Computed values

crystal; symmetry; system; functional; remark; result
(0001) Au2CuZn4 surface; No. 166; 20.4 Å thick film; r2SCAN; -; "average distance from each atom to its closest neighbor 2.562 angstrom; slab thickness between the outermost nuclei 18.51 angstrom; minimum interatomic distance 2.493 angstrom"
BaScAs; P4/nmm; (101) surface, 4.0 Å film; r2SCAN; -; "average distance from each atom to its closest neighbor 2.847 angstrom; slab thickness between the outermost nuclei 2.461 angstrom; minimum interatomic distance 2.650 angstrom"
(11-20) LiBeAs surface; No. 186; 9.6 Å thick film; HSE06; -; "average distance from each atom to its closest neighbor 2.320 angstrom; slab thickness between the outermost nuclei 7.837 angstrom; minimum interatomic distance 2.202 angstrom"
(100) PdAu2In surface; No. 119; 4.1 Å thick film; r2SCAN; -; "average distance from each atom to its closest neighbor 2.811 angstrom; slab thickness between the outermost nuclei 2.254 angstrom; minimum interatomic distance 2.788 angstrom"
(110) Mg2Rh surface; No. 63; 12.4 Å thick film; r2SCAN; -; "average distance from each atom to its closest neighbor 2.642 angstrom; slab thickness between the outermost nuclei 11.28 angstrom; minimum interatomic distance 2.465 angstrom"
(100) LaTiPt2Zn surface; No. 119; 4.0 Å thick film; r2SCAN; -; "average distance from each atom to its closest neighbor 2.594 angstrom; slab thickness between the outermost nuclei 1.953 angstrom; minimum interatomic distance 2.483 angstrom"
Pd8AuSn2; Immm; (001) surface, 17.9 Å film; r2SCAN; -; "average distance from each atom to its closest neighbor 2.696 angstrom; slab thickness between the outermost nuclei 16.38 angstrom; minimum interatomic distance 2.621 angstrom"
(11-20) MgYRh4Sb2 surface; No. 166; 8.9 Å thick film; r2SCAN; -; "average distance from each atom to its closest neighbor 2.636 angstrom; slab thickness between the outermost nuclei 6.849 angstrom; minimum interatomic distance 2.498 angstrom"
(100) BaAu2GaAl surface; No. 119; 6.7 Å thick film; r2SCAN; -; "average distance from each atom to its closest neighbor 2.757 angstrom; slab thickness between the outermost nuclei 4.538 angstrom; minimum interatomic distance 2.558 angstrom"
(010) BaIrO5 surface; No. 2; 11.6 Å thick film; r2SCAN; -; "average distance from each atom to its closest neighbor 1.954 angstrom; slab thickness between the outermost nuclei 10.82 angstrom; minimum interatomic distance 1.772 angstrom"
(100) EuGa2Al2 surface; No. 139; 8.4 Å thick film; PBEsol; -; "average distance from each atom to its closest neighbor 2.677 angstrom; slab thickness between the outermost nuclei 6.601 angstrom; minimum interatomic distance 2.483 angstrom"
CaHfIr; P4/nmm; (100) surface, 4.5 Å film; r2SCAN; -; "average distance from each atom to its closest neighbor 2.626 angstrom; slab thickness between the outermost nuclei 2.895 angstrom; minimum interatomic distance 2.487 angstrom"
(100) V4NiGa surface; No. 65; 3.9 Å thick film; r2SCAN; -; "average distance from each atom to its closest neighbor 2.390 angstrom; slab thickness between the outermost nuclei 2.316 angstrom; minimum interatomic distance 2.358 angstrom"
MoPt; P4/mmm; (101) surface, 11.3 Å film; r2SCAN; -; "average distance from each atom to its closest neighbor 2.679 angstrom; slab thickness between the outermost nuclei 9.023 angstrom; minimum interatomic distance 2.650 angstrom"
(0001) trigonal Na3InCl6 surface; -; 12.4 Å thick film; HSE06; -; "average distance from each atom to its closest neighbor 2.608 angstrom; slab thickness between the outermost nuclei 9.368 angstrom; minimum interatomic distance 2.457 angstrom"
monoclinic V6C5; C2/m; (110) surface, 8.4 Å film; r2SCAN; -; "average distance from each atom to its closest neighbor 1.928 angstrom; slab thickness between the outermost nuclei 7.383 angstrom; minimum interatomic distance 1.882 angstrom"
Hg2Zn2STe3; Cm; (010) surface, 6.5 Å film; HSE06; -; "average distance from each atom to its closest neighbor 2.524 angstrom; slab thickness between the outermost nuclei 4.987 angstrom; minimum interatomic distance 2.269 angstrom"
Ag2CrO2; -; slab cut parallel to the (10-10) plane, thickness ≈ 10 Å, Cu substituted for the outermost Ag; PBEsol; -; "average distance from each atom to its closest neighbor 2.013 angstrom; vertical distance between the top and bottom atoms 9.037 angstrom; distance from a substituent to the closest unsubstituted atom of the slab 1.898 angstrom"
TaNb2Mo3; P4/mmm; (110) surface, 9.0 Å film; r2SCAN; -; "average distance from each atom to its closest neighbor 2.721 angstrom; slab thickness between the outermost nuclei 6.725 angstrom; minimum interatomic distance 2.700 angstrom"
VNi2Ge; -; (010) film, about 8 Å thick (on the ordered crystal's own axes), with Co for the outermost Ni; PBEsol; -; "average distance from each atom to its closest neighbor 2.346 angstrom; vertical distance between the top and bottom atoms 6.111 angstrom; distance from a substituent to the closest unsubstituted atom of the slab 2.243 angstrom"
Ir2CoZn; -; (110) film, about 8 Å thick, with Ni for the outermost Co; PBEsol; -; "average distance from each atom to its closest neighbor 2.489 angstrom; vertical distance between the top and bottom atoms 6.011 angstrom; distance from a substituent to the closest unsubstituted atom of the slab 2.404 angstrom"
(010) Pb3Zn2S2Te3 surface; No. 8; 8.2 Å thick film; HSE06; -; "average distance from each atom to its closest neighbor 2.570 angstrom; slab thickness between the outermost nuclei 7.469 angstrom; minimum interatomic distance 2.221 angstrom"
(010) YIrGe surface; No. 62; 6.4 Å thick film; r2SCAN; -; "average distance from each atom to its closest neighbor 2.615 angstrom; slab thickness between the outermost nuclei 4.447 angstrom; minimum interatomic distance 2.489 angstrom"
(010) Y3Sc2AlN6 surface; No. 12; 14.7 Å thick film; r2SCAN; -; "average distance from each atom to its closest neighbor 2.170 angstrom; slab thickness between the outermost nuclei 13.33 angstrom; minimum interatomic distance 1.922 angstrom"
(110) W3Mo4 surface; No. 12; 4.3 Å thick film; r2SCAN; -; "average distance from each atom to its closest neighbor 2.479 angstrom; slab thickness between the outermost nuclei 3.207 angstrom; minimum interatomic distance 2.456 angstrom"
(001) TiSiGe surface; No. 13; 4.2 Å thick film; r2SCAN; -; "average distance from each atom to its closest neighbor 2.488 angstrom; slab thickness between the outermost nuclei 3.250 angstrom; minimum interatomic distance 2.399 angstrom"
Ge4Bi2TaNbO12; P1; -; rev-vdW-DF2; -; "average distance from each atom to its closest neighbor 2.029 angstrom; a 5.464 angstrom; unit-cell edge length b 6.833 angstrom; c-axis length 9.495 angstrom; Nb–neighbour distance averaged over the 6 closest atoms 2.013 angstrom; Ta–neighbour distance averaged over the 6 closest atoms 2.014 angstrom"
(010) Ba6IrO2 surface; No. 12; 6.5 Å thick film; r2SCAN; -; "average distance from each atom to its closest neighbor 2.562 angstrom; slab thickness between the outermost nuclei 5.899 angstrom; minimum interatomic distance 2.338 angstrom"
(10-10) Y2SiSe surface; No. 166; 4.7 Å thick film; r2SCAN; -; "average distance from each atom to its closest neighbor 2.818 angstrom; slab thickness between the outermost nuclei 3.918 angstrom; minimum interatomic distance 2.756 angstrom"
(11-20) ordered Hg0.5Zn0.5O surface; No. 166; 8.0 Å thick film; r2SCAN; -; "average distance from each atom to its closest neighbor 1.975 angstrom; slab thickness between the outermost nuclei 6.627 angstrom; minimum interatomic distance 1.932 angstrom"
(11-20) CaSb surface; No. 194; 14.2 Å thick film; r2SCAN; doubtful: the k-mesh, or the interpolation on it, may be too coarse; "average distance from each atom to its closest neighbor 3.142 angstrom; slab thickness between the outermost nuclei 12.45 angstrom; minimum interatomic distance 3.006 angstrom"
(010) BaFeN3 surface; No. 12; 4.4 Å thick film; r2SCAN; -; "average distance from each atom to its closest neighbor 1.683 angstrom; slab thickness between the outermost nuclei 2.108 angstrom; minimum interatomic distance 1.172 angstrom"